Calculated properties

tetragonal Pd₇GaAs₂Te₂ (I4/mmm), Se substituting for Te (SeTe), 1 out of 4 / r²SCAN / average DOS within approximately ±0.4 eV of the Fermi level 0.322 states/eV per atom
L10 NiFe / GGA-PBEsol / average DOS within approximately ±0.4 eV of the Fermi level 0.833 states/eV per atom / spin polarization near EF -20.90 % / maximum site-projected spin moment 2.566 Bohr magnetons; vs experiment: Fe0.5Ni0.5 (alloy, Fm-3m): ordered moment 2.54 μB (single crystal, for Fe, 300 K, disordered, neutron scattering)